Calculated properties

Calculations on model 2 of an O vacancy with added 2 Cl near the a-SiO2/a-InGaZnO4 interface (1.2 Å into the amorphous InGaZnO4 from interface 1) with TASK (remark: one site in one model; shallow levels aren't counted; includes a wider rearrangement of the stack) yield a q(E_F = E_VBM), a-InGaZnO4 of 2 e and a stable charge state with the Fermi level at the conduction band minimum of a-InGaZnO4 of 0.00 e.

With TASK, we obtain for an O vacancy with added N near the interface of amorphous Al2O3 on amorphous InGaZnO4 (2.4 Å into the amorphous InGaZnO4 from interface 1) (remark: one site in one model; shallow levels aren't counted; includes a wider rearrangement of the stack; its depth differs with its charge) a q(E_F = E_VBM), a-InGaZnO4 of 3 e and a stable charge state with the Fermi level at the conduction band minimum of a-InGaZnO4 of -1 e.